La2InO2 (I4/mmm) by r2SCAN → electronic density of states near the Fermi level (within about 0.2 eV) 0.934 states/eV per atom
Y3Si (R-3m) by r2SCAN → calculated band-gap energy 0.0 eV